[WC] W2GeSi3 (Cm): density of electronic states g(E) within roughly 0.2 eV on either side of the Fermi level = 0.111 states/eV per atom